DFT results

Q: What does r2SCAN give for a Pt atom occupying a Ga lattice site in CuAu-type In0.5Ga0.5As (alternating In and Ga (001) planes (real alloy largely random), charge state -1) (remark: such values missed their lab check; one k-point can split like atoms by about 0.3 eV)?
A: The mean As 3d BE shift vs. defect-free bulk in the initial-state approximation (3 atoms 2.4 Å from the defect centre, lower-valued of 2 groups at this distance) is -0.20 eV, the initial-state As 3d core-level binding energy shift relative to the pristine crystal for an atom 2.4 Å from the defect center (higher value of 2 inequivalent site types at that distance) is -0.11 eV and the defect-induced change in the 3d binding energy of one arsenic atom 4.9 Å from the center of the defect (initial-state model, relative to the perfect crystal) is -0.23 eV.